DFT results

According to HSE06, Al2BP3 (space group I-4m2) has a volume of 17 Å³ per atom.
At the LAK level, ScZrN₂ (space group P4/mmm) shows a volume of 12 Å³ per atom.
At the PET-MAD-S 1.6 (machine-learned potential) level, CdGa₄P₄S (space group R3m) shows a volume of 21 Å³ per atom.
According to SCAN+rVV10, Ba₂CdIn (space group Fm-3m) has a volume of 37 Å³ per atom.